First-principles data

optB88-vdW predicts that a neutral Ti vacancy in Ti2V3Fe in R-3m (24-atom cell) has a density of states within about 0.4 eV of the Fermi energy of 1.236 states/eV per atom.
GGA-PBEsol predicts that a (100)-oriented surface of ordered PbSe0.5Te0.5 in Pmn21 (9.1 Å film) has an ionization potential (IP) of 4.65 eV.
r²SCAN gives a (110)-oriented surface of Co2Si in Pnma (4.4 Å film) a surface energy σ of 2.38 J m-2.
LDA gives a (0001)-oriented surface of Nb3N2 in R-3c (10.3 Å film) a work function Φ of 4.74 eV.
DD-r2SCANH gives neutral Cu in an interstitial position (Cu_i) in Zn3Se2Te in P3m1 (24-atom cell) (remark: doubtful) a cell spin magnetic moment of 0.000 μB and a largest local spin magnetic moment μ_spin of 0.000 μB.
HSE06 predicts that La substituting for Y (LaY) in Y3ScO6 in R-3 (1 in 12) has a calculated width of the largest electronic gap close to EF of 6.075 eV and a calculated energy of the lowest unoccupied state relative to the highest occupied state of 6.075 eV.
SCAN+rVV10 gives a neutral O interstitial in MgCdSTe in I212121 (32-atom cell, from the pure elements) (remark: doubtful: it includes the strain energy of another functional's geometry) a defect formation enthalpy ΔHf of -1.34 eV.
WC predicts that ordered Hg0.25Zn0.75Se0.125S0.875 in Cm (close pair) (remark: doubtful: it includes the strain energy of another functional's geometry) has an E_int of the pair (< 0 for attraction) of 0.075 eV.